DFT results

compound; symmetry; case; functional; change in total cell magnetization due to one vacancy [Bohr magnetons]
calcium scandate (CaSc2O4); Pnma, orthorhombic; neutral oxygen vacancy defect; r2SCAN meta-GGA; 0.00